First-principles data

Q: What does HSE06+D3(BJ) give for orthorhombic Mo2NbSnS8 [Amm2, no. 38]?
A: The volume is 18 Å³ per atom.

Task: estimate the r2SCAN meta-GGA result for orthorhombic Y4BiSb3 [Cmmm, no. 65].
Answer: length of lattice vector a 8.827 angstrom, b lattice parameter 12.48 angstrom, lattice constant c 4.408 angstrom, crystallographic density Dx 6.359 g cm⁻³, mean NN distance 3.109 angstrom and shortest Sb–neighbor distance in the first coordination shell 3.099 angstrom

Q: What does SevenNet-0 (machine-learned potential) give for Sn2AsTeSe3 [C2] (remark: without LO-TO splitting)?
A: The highest-frequency Γ mode without LO–TO splitting is 190 cm^-1.

Q: What does PET-MAD-S 1.6+D3(BJ) (machine-learned potential) give for tetragonal AgCd2InS4 [I-42m, no. 121]?
A: The min. optical phonon freq. at Γ (imag. as negative) is 34.72 cm^-1.

Task: estimate the EV93 result for monoclinic CaFeIrGe2 [C2, no. 5].
Answer: net spin moment 0.4 μB/atom

Task: estimate the r2SCAN meta-GGA result for YbMn2Ge2 [I4/mmm] (+1.6% biaxial strain in the (001) plane, other dimensions held) (remark: not the ground state; 4f moments left out).
Answer: net spin moment 1.5 μB/atom

Q: What does TASK give for HfTiMoCo [P4mm] (remark: doubtful)?
A: The net spin moment is 0.1 μB/atom.

In experiments on TiNiO3 (trigonal, R-3), the ordered moment is 2.2 μB (for Ni, 4.2 K).
Task: estimate the HSE06 hybrid DFT result for TiNiO3 [R3c] (remark: not the ground state).
Answer: maximum spin magnetic moment on a single atom 1.704 Bohr magnetons

Task: estimate the HSE06 hybrid DFT result for trigonal Fe2Si [P-3m1, no. 164] ((0001) in-plane biaxial strain of +1%, no out-of-plane cell relaxation).
Answer: net spin moment 1.5 μB/atom

Task: estimate the r2SCAN meta-GGA result for monoclinic ScCrW4 [Cm, no. 8] (1.5 GPa).
Answer: distance from scandium to the furthest atom in its first coordination sphere 3.235 angstrom and volumetric strain -0.634 %

Q: What does HSE06 hybrid DFT give for Y3CoTe [P21/m] (+1.5% shear strain between [010] and [100])?
A: The calculated band gap Eg is 0.0 eV.

Measurements on Bi2Se3 (rhombohedral, R-3m) find a band gap of 0.3 eV (single crystal).
Q: What does HSE06 hybrid DFT give for orthorhombic Bi2Se3 [Pccn, no. 56]?
A: The calculated lowest direct band-gap energy E_dir is 1.795 eV.